cubic CaYAuSn (space group F-43m) was studied in r²SCAN, where its absorption of a small sphere in water (400 to 700 nm) equals 17 μm²/μm³ and its absorption of a small sphere in water (700 to 1350 nm) equals 7.1 μm²/μm³.
Within r²SCAN, LaRuAl11 (space group C2/m) is found to have an absorption of a small sphere in water (400 to 700 nm) of 10 μm²/μm³ and an absorption of a small sphere in water (700 to 1350 nm) of 2.7 μm²/μm³.
tetragonal ScZr2GaC (space group P4/mmm) was studied in r²SCAN, where its absorption of a small sphere in water (400 to 700 nm) equals 8.4 μm²/μm³ and its absorption of a small sphere in water (700 to 1350 nm) equals 3.4 μm²/μm³.
orthorhombic La2Ag2In3 (space group Cmcm) was studied in r²SCAN, where its absorption of a small sphere in water (400 to 700 nm) equals 22 μm²/μm³ and its absorption of a small sphere in water (700 to 1350 nm) equals 6.1 μm²/μm³.
orthorhombic HfRhIn (space group Cmcm) was studied in r²SCAN, where its absorption of a small sphere in water (400 to 700 nm) equals 15 μm²/μm³ and its absorption of a small sphere in water (700 to 1350 nm) equals 5.0 μm²/μm³.
Within r²SCAN, La7Al (space group Fm-3m) is found to have an absorption of a small sphere in water (400 to 700 nm) of 12 μm²/μm³ and an absorption of a small sphere in water (700 to 1350 nm) of 2.8 μm²/μm³.
tetragonal Ca2Au3ZnGa4 (space group P-4m2) was studied in r²SCAN, where its absorption of a small sphere in water (400 to 700 nm) equals 25 μm²/μm³ and its absorption of a small sphere in water (700 to 1350 nm) equals 5.2 μm²/μm³.
orthorhombic Hf3TaNi2 (space group Fmm2) was studied in r²SCAN, where its absorption of a small sphere in water (400 to 700 nm) equals 16 μm²/μm³ and its absorption of a small sphere in water (700 to 1350 nm) equals 3.8 μm²/μm³.
rhombohedral Ba2NiCuIn6 (space group R-3m) was studied in r²SCAN, where its absorption of a small sphere in water (400 to 700 nm) equals 16 μm²/μm³ and its absorption of a small sphere in water (700 to 1350 nm) equals 3.3 μm²/μm³.
Within r²SCAN, Sc2Ir5AlSi2 (space group P4/mbm) is found to have an absorption of a small sphere in water (400 to 700 nm) of 16 μm²/μm³ and an absorption of a small sphere in water (700 to 1350 nm) of 2.9 μm²/μm³.
Within r2SCAN+rVV10, Ba2NiAs3 (space group Fmmm) is found to have an absorption of a small sphere in water (400 to 700 nm) of 18 μm²/μm³ and an absorption of a small sphere in water (700 to 1350 nm) of 6.8 μm²/μm³.
Within r²SCAN, tetragonal Fe2GaSi (space group P4/mmm) is found to have an absorption of a small sphere in water (400 to 700 nm) of 15 μm²/μm³ and an absorption of a small sphere in water (700 to 1350 nm) of 8.0 μm²/μm³.
La2Pd4Pt2P (space group I4/mmm) was studied in r²SCAN, where its absorption of a small sphere in water (400 to 700 nm) equals 15 μm²/μm³ and its absorption of a small sphere in water (700 to 1350 nm) equals 6.8 μm²/μm³.
Within r²SCAN, Mg14GaSn (space group Amm2) is found to have an absorption of a small sphere in water (400 to 700 nm) of 5.4 μm²/μm³ and an absorption of a small sphere in water (700 to 1350 nm) of 1.3 μm²/μm³.
monoclinic Ti4RhPt3 (space group Pm) was studied in r²SCAN, where its absorption of a small sphere in water (400 to 700 nm) equals 9.8 μm²/μm³ and its absorption of a small sphere in water (700 to 1350 nm) equals 3.6 μm²/μm³.
Cu2RhSn (space group P4/mmm) was studied in r²SCAN, where its absorption of a small sphere in water (400 to 700 nm) equals 17 μm²/μm³ and its absorption of a small sphere in water (700 to 1350 nm) equals 6.6 μm²/μm³.
Within r²SCAN, BaAu2Si2 (space group I4/mmm) is found to have an absorption of a small sphere in water (400 to 700 nm) of 18 μm²/μm³ and an absorption of a small sphere in water (700 to 1350 nm) of 8.2 μm²/μm³.
Within r²SCAN, hexagonal Zr6RhGa2 (space group P-62m) is found to have an absorption of a small sphere in water (400 to 700 nm) of 14 μm²/μm³ and an absorption of a small sphere in water (700 to 1350 nm) of 5.5 μm²/μm³.
Within r²SCAN, rhombohedral Ba2Pt6SnB (space group R-3m) is found to have an absorption of a small sphere in water (400 to 700 nm) of 20 μm²/μm³ and an absorption of a small sphere in water (700 to 1350 nm) of 4.6 μm²/μm³.
Within r²SCAN, tetragonal ScTiCu4Al2 (space group I41/amd) is found to have an absorption of a small sphere in water (400 to 700 nm) of 17 μm²/μm³ and an absorption of a small sphere in water (700 to 1350 nm) of 6.2 μm²/μm³.
Within r²SCAN, Sc5HfPd6 (space group Immm) is found to have an absorption of a small sphere in water (400 to 700 nm) of 30 μm²/μm³ and an absorption of a small sphere in water (700 to 1350 nm) of 6.8 μm²/μm³.
LaGaBi2 (space group P4/mmm) was studied in r2SCAN+rVV10, where its absorption of a small sphere in water (400 to 700 nm) equals 15 μm²/μm³ and its absorption of a small sphere in water (700 to 1350 nm) equals 3.2 μm²/μm³.
hexagonal Zr3C2P (space group P63/mmc) was studied in r²SCAN, where its absorption of a small sphere in water (400 to 700 nm) equals 14 μm²/μm³ and its absorption of a small sphere in water (700 to 1350 nm) equals 6.5 μm²/μm³.
Within r²SCAN, monoclinic Ag6ZnAl5 (space group C2/m) is found to have an absorption of a small sphere in water (400 to 700 nm) of 11 μm²/μm³ and an absorption of a small sphere in water (700 to 1350 nm) of 3.1 μm²/μm³.